1. V5Ru2 (C2/m), (100) surface, 4.6 Å film: PBEsol vacuum work function 4.12 eV
2. RuRh2 (P-3m1, trigonal): r²SCAN volume 13.7 Å³ per atom
3. δ-Al3Ni2 (P-3m1), Cu substituting for Ni, 1 in 18: PBEsol substitution energy E_sub 0.81 eV
4. TaRu2Ge (100) surface (I4/mmm, tetragonal), slab thickness = 8.3 Å: PBEsol DOS near EF (about ±0.2 eV) 0.872 states/eV per atom
5. Cd3SSeTe (P6_3mc, hexagonal), Br(S) center, 1 out of 6: HSE06 (remark: doubtful) calculated widest band gap in the vicinity of the Fermi level 0.625 eV
6. HfTa2AlC2 (P6_3/mmc, hexagonal): HSE06 incompressibility 220 GPa
7. Ba2Pt (11-20) surface (R-3m, rhombohedral), slab thickness = 9.0 Å: TM DOS near EF (about ±0.2 eV) 0.646 states/eV per atom
8. CaSnBr4 (C2/m, monoclinic), neutral Ca(i) center, 36-atom cell, chemical potentials of the pure elements: HSE06 (remark: doubtful: it includes the strain energy of another functional's geometry) defect formation enthalpy ΔHf -1.61 eV